Calculated properties

Cs2ZrCl6 (Fm-3m)
functional: an optimally tuned hybrid (PBE-based, with a spin-orbit correction)
calculated excess of the least direct gap over the band gap, by the optimally tuned hybrid: 0.00 eV

KCuO (I4/mmm)
functional: an optimally tuned hybrid (PBE-based, with a spin-orbit correction)
calculated excess of the least direct gap over the band gap, by the optimally tuned hybrid: 0.00 eV

AlGeTe3 (P-31m)
functional: an optimally tuned hybrid (PBE-based, with a spin-orbit correction)
calculated excess of the least direct gap over the band gap, by the optimally tuned hybrid: 0.05 eV

AgMgCl₃ (R-3, No. 148)
functional: an optimally tuned hybrid (PBE-based, with a spin-orbit correction)
calculated excess of the least direct gap over the band gap, by the optimally tuned hybrid: 0.12 eV

CsAgHfSe3 (P21/m)
functional: an optimally tuned hybrid (PBE-based, with a spin-orbit correction)
calculated excess of the least direct gap over the band gap, by the optimally tuned hybrid: 0.07 eV

NaSrHfSbO₆ (F-43m, No. 216)
functional: an optimally tuned hybrid (PBE-based, with a spin-orbit correction)
calculated excess of the least direct gap over the band gap, by the optimally tuned hybrid: 0.00 eV

TiNbSbO₆ (P-1, No. 2)
functional: an optimally tuned hybrid (PBE-based, with a spin-orbit correction)
calculated excess of the least direct gap over the band gap, by the optimally tuned hybrid: 0.00 eV

Bi3SbO7 (P-1)
functional: an optimally tuned hybrid (PBE-based, with a spin-orbit correction)
calculated excess of the least direct gap over the band gap, by the optimally tuned hybrid: 0.09 eV

KSbSe2 (P-1)
functional: an optimally tuned hybrid (PBE-based, with a spin-orbit correction)
calculated excess of the least direct gap over the band gap, by the optimally tuned hybrid: 0.02 eV

InNbO4 (P2/c)
functional: an optimally tuned hybrid (PBE-based, with a spin-orbit correction)
calculated excess of the least direct gap over the band gap, by the optimally tuned hybrid: 0.13 eV

Rb₂TeCl₄ (I4/mmm, No. 139)
functional: an optimally tuned hybrid (PBE-based, with a spin-orbit correction)
calculated excess of the least direct gap over the band gap, by the optimally tuned hybrid: 0.12 eV

K₂Zn₃Te₄ (Ibam, No. 72)
functional: an optimally tuned hybrid (PBE-based, with a spin-orbit correction)
calculated excess of the least direct gap over the band gap, by the optimally tuned hybrid: 0.00 eV

MgSeO₄ (Cmcm, No. 63)
functional: an optimally tuned hybrid (PBE-based, with a spin-orbit correction)
calculated excess of the least direct gap over the band gap, by the optimally tuned hybrid: 0.09 eV

KTiIO₆ (P312, No. 149)
functional: an optimally tuned hybrid (PBE-based, with a spin-orbit correction)
calculated excess of the least direct gap over the band gap, by the optimally tuned hybrid: 0.22 eV

dolomite-type SrSn(BO₃)₂
functional: an optimally tuned hybrid (PBE-based, with a spin-orbit correction)
calculated excess of the least direct gap over the band gap, by the optimally tuned hybrid: 0.51 eV

CaBeO2 (P3121)
functional: an optimally tuned hybrid (PBE-based)
calculated excess of the least direct gap over the band gap, by the optimally tuned hybrid: 0.20 eV
tuned share of exact exchange at short range: 32.3 %
spread of the Wannier function that it's tuned on: 1.03 Å²

Rb2MgSnTe4 (I-42m)
functional: an optimally tuned hybrid (PBE-based, with a spin-orbit correction)
calculated excess of the least direct gap over the band gap, by the optimally tuned hybrid: 0.45 eV

BiInS3 (Cmc21)
functional: an optimally tuned hybrid (PBE-based, with a spin-orbit correction)
calculated excess of the least direct gap over the band gap, by the optimally tuned hybrid: 0.32 eV

InTaO₃ (C2/m, No. 12)
functional: an optimally tuned hybrid (PBE-based, with a spin-orbit correction)
calculated excess of the least direct gap over the band gap, by the optimally tuned hybrid: 0.08 eV

cubic PbHfO₃ (Pm-3m, No. 221)
functional: an optimally tuned hybrid (PBE-based, with a spin-orbit correction)
calculated excess of the least direct gap over the band gap, by the optimally tuned hybrid: 0.00 eV

Zn2Al2O5 (R3m)
functional: an optimally tuned hybrid (PBE-based, with a spin-orbit correction)
calculated excess of the least direct gap over the band gap, by the optimally tuned hybrid: 0.00 eV

MgCd₃S₄ (P-43m, No. 215)
functional: an optimally tuned hybrid (PBE-based, with a spin-orbit correction)
calculated excess of the least direct gap over the band gap, by the optimally tuned hybrid: 0.00 eV

Ag2O3 (Fdd2)
functional: an optimally tuned hybrid (PBE-based, with a spin-orbit correction)
calculated excess of the least direct gap over the band gap, by the optimally tuned hybrid: 0.16 eV

La₂Sn₂O₇ (Fd-3m, No. 227)
functional: an optimally tuned hybrid (PBE-based, with a spin-orbit correction)
calculated excess of the least direct gap over the band gap, by the optimally tuned hybrid: 0.00 eV

SbAs₃Se₆ (P-1, No. 2)
functional: an optimally tuned hybrid (PBE-based, with a spin-orbit correction)
calculated excess of the least direct gap over the band gap, by the optimally tuned hybrid: 0.23 eV

Sc₃RhO₆ (Ia-3, No. 206)
functional: an optimally tuned hybrid (PBE-based, with a spin-orbit correction)
calculated excess of the least direct gap over the band gap, by the optimally tuned hybrid: 0.00 eV

K3O(NO2) (I4cm)
functional: an optimally tuned hybrid (PBE-based)
calculated excess of the least direct gap over the band gap, by the optimally tuned hybrid: 0.08 eV
tuned share of exact exchange at short range: 29.6 %
spread of the Wannier function that it's tuned on: 1.40 Å²

anti-Ruddlesden–Popper Ca₄Bi₂O
functional: an optimally tuned hybrid (PBE-based, with a spin-orbit correction)
calculated excess of the least direct gap over the band gap, by the optimally tuned hybrid: 0.34 eV

CsTmCdTe3 (Cmcm)
functional: an optimally tuned hybrid (PBE-based)
remark: 4f levels left out
calculated excess of the least direct gap over the band gap, by the optimally tuned hybrid: 0.08 eV
tuned share of exact exchange at short range: 37.8 %
spread of the Wannier function that it's tuned on: 3.19 Å²

K2NiF4-type Ba₂SnO₄
functional: an optimally tuned hybrid (PBE-based, with a spin-orbit correction)
calculated excess of the least direct gap over the band gap, by the optimally tuned hybrid: 0.31 eV

SrO₂ (I4/mmm, No. 139)
functional: an optimally tuned hybrid (PBE-based, with a spin-orbit correction)
calculated excess of the least direct gap over the band gap, by the optimally tuned hybrid: 0.00 eV

Li₄OCl₂ (I4/mmm, No. 139)
functional: an optimally tuned hybrid (PBE-based)
calculated excess of the least direct gap over the band gap, by the optimally tuned hybrid: 0.41 eV
tuned share of exact exchange at short range: 33.8 %
spread of the Wannier function that it's tuned on: 3.75 Å²